Calculated properties

Within DFT (r2SCAN), hexagonal MnPt3 in P63/mmc, #194 is found to have a ΔHf of -0.45 eV/atom.
orthorhombic Ca2CdAsSb in Cmc21, #36 was studied in DFT (PBEsol) (remark: without LO-TO splitting), where its top zone-centre optical mode equals 221 cm-1.
orthorhombic MnCo2 in Cmcm, #63 was studied in MEAM (force field), where its G_VRH equals 64.89 GPa, its Hill-averaged Young's modulus equals 174.1 GPa, its VRH Poisson's ratio equals 0.342, its aggregate compressional wave velocity VP equals 5.632 km/s, its transverse acoustic velocity vT in polycrystalline form equals 2.762 km/s and its Debye temperature ΘD from the average sound velocity equals 412.2 K.
The neutral Ti_In defect in cubic TiRuRhIn in F-43m, #216 (32-atom supercell) was studied in HSE12s, where its near-Fermi-level density of states (DOS, window half-width ≈ 0.4 eV) equals 0.344 states/eV per atom.
Within MS0, tetragonal MnGe2 in I4/mcm, #140 is found to have a near-Fermi-level density of states (DOS, window half-width ≈ 0.2 eV) of 0.439 states/eV per atom, a spin polarization around the Fermi energy of -17.26 % and a maximum local spin moment of 2.325 μB.
Within MACE-MPA-0 (machine-learned potential), the neutral Vac_Ti defect in orthorhombic TiTaNi2Si2 in Amm2, #38 (24-atom supercell, referenced to the pure elements) (remark: doubtful: it relaxed to a cell whose proportions differ from the given one's by over 8%) is found to have a ΔEf of 2.01 eV.
Within DFT (r2SCAN), SrTlO2Br in P21/m is found to have a calculated bandgap energy of 2.28 eV.
Within MACE-MPA-0+D3(BJ) (machine-learned potential), the neutral Vac_Na defect in cubic NaLuRuH6 in F-43m, #216 (36-atom supercell, referenced to the pure elements) is found to have a ΔEf of 2.21 eV.
The neutral Vac_O defect (site 7 of 8) in triclinic Cd4Sn5GeO16 in P-1, #2 (26-atom supercell, referenced to the pure elements) was studied in optB88-vdW (remark: doubtful: it includes the strain energy of another functional's geometry), where its ΔEf equals 4.27 eV.
Within AM05, tetragonal Au2Cu(001) in I4/mmm, #139 (5.5 Å thick film) (remark: doubtful: it includes the strain energy of another functional's geometry) is found to have a surface energy σ of 1.15 J/m^2.
Within DFT (r2SCAN), the neutral Sb_Pd defect in rhombohedral Pd3SbO8 in R-3m, #166 (24-atom supercell) is found to have a mean outward displacement of first-shell atoms from the defect site of -0.050 Å and a largest displacement of a host atom of 0.245 Å.
trigonal Pt3Pd2Cu in P-3m1, #164 was studied in EAM (force field), where its bulk modulus B equals 241 GPa.
NaLi2BiBr6 in R3 was studied in DFT (PBEsol), where its calculated width of the largest electronic gap close to EF equals 3.171 eV and its calculated gap between the highest occupied and lowest unoccupied levels equals 3.171 eV.
F substituting for O in Sr2OBr2 in Ibam (1 in 6) was studied in r2SCAN+D3(BJ), where its calculated width of the largest electronic gap close to EF equals 3.918 eV and its calculated gap between the highest occupied and lowest unoccupied levels equals 0.000 eV.
trigonal Na2ThF6 in P-31m, #162 was studied in PET-MAD-S 1.6 (machine-learned potential), where its ΔHf equals -3.80 eV/atom.
Within DFT (PBEsol), Sc3CuO6 in P-1 is found to have an effective mass of electrons of 1.48 m_0.
Within r2SCAN+rVV10, the neutral Vac_Zr defect (site 1 of 2) in monoclinic Zr3Cr2N5 in C2/m, #12 (30-atom supercell) is found to have a near-Fermi-level density of states (DOS, window half-width ≈ 0.4 eV) of 0.239 states/eV per atom, a spin polarization around the Fermi energy of -12.89 %, a net spin magnetic moment per cell of 13.35 μB and a maximum local spin moment of 2.422 μB.
The neutral Sb_P defect (site 3 of 4) in monoclinic Ga3Al3P4Sb2 in Cm, #8 (36-atom supercell) was studied in DD-RSH-CAM, where its calculated width of the largest electronic gap close to EF equals 1.447 eV and its calculated gap between the highest occupied and lowest unoccupied levels equals 1.447 eV.
tetragonal La2Rh2In in P4/mbm, #127 was studied in PBEsol+DMFT, where its largest paramagnetic-state d-shell local moment at long times equals 0.045 μB, its maximum instantaneous local moment of a d shell equals 1.173 μB and its quasi-particle mass in units of the bare band mass equals 1.060.
The neutral Vac_Ga defect in tetragonal ordered In0.75Ga0.25Sb in I-42m, #121 (40-atom supercell, referenced to the pure elements) was studied in PET-OMat-S (machine-learned potential), where its ΔEf equals 1.86 eV.
Within DFT (r2SCAN), the neutral Vac_Sn defect (site 3 of 4) in trigonal AuCu7Sn8 in P-3m1, #164 (48-atom supercell, referenced to the pure elements) is found to have a ΔEf of 1.54 eV.
Within DFT (r2SCAN), tetragonal HfNi2B2(100) in I4/mmm, #139 (8.5 Å thick film) is found to have an average nearest-neighbor distance of 2.039 Å, a slab thickness between the outermost nuclei of 6.753 Å and a minimum interatomic distance of 1.745 Å.
Within DFT (r2SCAN), trigonal Pb2SnS2Te(10-10) in P-3m1, #164 (7.4 Å thick film) is found to have an ionization potential (IP) of 5.26 eV.
A sheet of monoclinic HfPtSe3Te in C2/m, #12 (1 layer thick) was studied in r2SCAN+D3(BJ) (remark: doubtful), where its vacuum work function equals 4.89 eV.
Within hybrid DFT (HSE06), hexagonal ScPd6Sn2 in P-62m, #189 is found to have a near-Fermi-level density of states (DOS, window half-width ≈ 0.2 eV) of 0.200 states/eV per atom.
rhombohedral BaSrIrGa(11-20) in R3m, #160 (6.5 Å thick film) was studied in PET-OMAD-S (machine-learned potential), where its surface energy σ equals 0.56 J/m^2.
Within hybrid DFT (HSE06), MnP-type FeAs(001) in Pnma, #62 (11.8 Å thick film) (remark: not the ground state) is found to have a near-Fermi-level density of states (DOS, window half-width ≈ 0.2 eV) of 0.203 states/eV per atom, a spin polarization around the Fermi energy of 17.52 % and a maximum local spin moment of 2.792 μB.
orthorhombic Ti3NbIr4Co4 in Imm2, #44 was studied in hybrid DFT (HSE06) (remark: doubtful: it includes the strain energy of another functional's geometry), where its ΔHf equals -0.44 eV/atom.
cubic HgTl(110) in Pm-3m, #221 (8.0 Å thick film) was studied in DFT (PBEsol), where its near-Fermi-level density of states (DOS, window half-width ≈ 0.2 eV) equals 0.487 states/eV per atom.
The Bi_Sb defect in tetragonal B4PAsSb2 in I-42m, #121 (1 in every 8 substituted) was studied in SCAN, where its calculated width of the largest electronic gap close to EF equals 0.838 eV and its calculated gap between the highest occupied and lowest unoccupied levels equals 0.838 eV.
rhombohedral Ti4C3O(11-20) in R-3m, #166 (7.6 Å thick film) was studied in hybrid DFT (HSE06) (remark: doubtful: it includes the strain energy of another functional's geometry), where its surface energy σ equals 3.20 J/m^2.
trigonal BeZn2Te3 in P3m1, #156 was studied in DFT (PBEsol), where its bulk modulus B equals 53 GPa.